crystal, symmetry, system, method, remark, result
NiPd2Fe, P4/mmm, "+2% biaxial strain in the (001) plane, other dimensions held", MACE-MPA-0 (machine-learned potential), -, E_strain 12.39 meV/atom; average in-plane stress (tensile positive) 6.908 GPa
Zr2CrWTa4C8, P-1, "+3% biaxial strain in the (001) plane, other dimensions held", r2SCAN, -, net spin moment 0.1 Bohr magnetons per atom
Al2Cu2IrPt, Fmm2, -, r2SCAN, -, density ρ 10.90 g/cc; mean NN distance 2.450 Å; a-axis lattice constant 5.226 Å; b 9.148 Å; unit-cell edge length c 7.247 Å; mean distance between the platinum site and the 13 closest atoms 2.854 Å
Ag4Ge, P4/nbm, -, optB88-vdW, doubtful, electronic DOS in a window of about ±0.2 eV centered on the Fermi energy 0.340 states/eV per atom
Ga3Al2N3P2, Cm, -, PET-OMat-S (machine-learned potential), -, compression modulus 118 GPa
EuAg2GeSi, I4mm, -, PBEsol+SOC, -, net spin moment 1.3 Bohr magnetons per atom
InCa2BaO4F, I4/mcm, -, PBEsol, -, E_f -2.7 eV/atom
Ni7Rh, Fm-3m, -, r2SCAN-L, -, net spin moment 0.7 Bohr magnetons per atom
SnHf3C4, Pm, -, r2SCAN, -, Hf-site bond distance averaged over the first neighbor shell 2.202 Å
ordered VSe0.25Te1.75, P3m1, lattice parameters set to Mo4SeTe7 values, r2SCAN+rVV10, -, electronic DOS in a window of about ±0.4 eV centered on the Fermi energy 0.284 states/eV per atom; spin polarization P close to the Fermi level 15.03 %; highest spin magnetic moment among all atomic sites 1.212 μB
GaHgMn4C2, P-6m2, ferromagnetic, r2SCAN, -, electronic DOS in a window of about ±0.2 eV centered on the Fermi energy 0.349 states/eV per atom; spin polarization P close to the Fermi level -26.20 %; highest spin magnetic moment among all atomic sites 2.880 μB
PdFeBaP2, F222, -, HSE06, -, E_f -0.8 eV/atom